{"compound": "BAs", "space_group": "F4̄3m", "system": "germanium on the arsenic sublattice at the As-core 30° Shockley partial dislocation, Burgers vector 1/6⟨112⟩, line along ⟨110⟩, glide plane (111), core structure: glide set, with its core atoms paired along the line, one defect per 13.5 Å of line", "method": "r²SCAN", "Ge nearest-neighbour distance at the dislocation core (q = -1) [Å]": 2.02, "Löwdin charge on Ge at the dislocation core in charge state -1 [e]": 0.40, "distance r from the core center, most stable site, charge state -1 [Å]": 0.9, "Voronoi excess volume, before segregation, of its most favourable core site at charge -1 [%]": 12.2}
{"compound": "GaAs", "space_group": "F4̄3m", "system": "Ge dopant on the As sublattice at the Ga-core Lomer dislocation (pure edge), Burgers vector 1/2⟨110⟩, line along ⟨110⟩, glide plane (001), core structure: 5/7 ring, one defect per 16.0 Å of line", "method": "r²SCAN", "remark": "the crystal between the cell's cores is strongly sheared", "Ge nearest-neighbour distance at the dislocation core (q = -1) [Å]": 2.48, "Löwdin charge on Ge at the dislocation core in charge state -1 [e]": -0.11, "distance r from the core center, most stable site, charge state -1 [Å]": 2.7, "Voronoi excess volume, before segregation, of its most favourable core site at charge -1 [%]": 23.7}